Simulation summary

## zinc-blende GaAs in F-43m, interstitial Ta, charge +1, spin 1, about C3v symmetry, nucleus: As with 4 Ga at 2.38 to 2.46 Å, 5.08 Å from the atom with the most spin, mean of 3 alike
HSE06 results
remark: the isotropic part lacks core polarization; in a test radical the isotropic part was over 25% off the all-electron value
⁷⁵As principal hyperfine coupling constant of smallest magnitude: 21.6 MHz
principal HFCC A(⁷⁵As), intermediate in magnitude: 21.6 MHz
arsenic-75 hyperfine tensor eigenvalue with the largest absolute value: 25.1 MHz

## CH3C(O)CHCCH2 adsorbate on the Al/Ru-terminated RuAl(110) facet
detailed balance with unit sticking on rev-vdW-DF2 results
remark: this method missed its lab check on binding energies
log10(k_des/s⁻¹) at 200 °C: -15.0
log10(k_des/s⁻¹) at 300 °C: -9.0
log10(k_des/s⁻¹) at 400 °C: -4.8